First-principles data

HSE06 predicts that an O vacancy–H complex near the amorphous Al2O3/bixbyite In2O3(001) interface (distance from interface 1 into the amorphous Al2O3: 0.1 Å) (remark: one site in one model; the passivant doesn't stay bonded at the defect; this method missed its lab check) has a +3/+1 ionization level above the VBM of bixbyite In2O3 of 2.43 eV.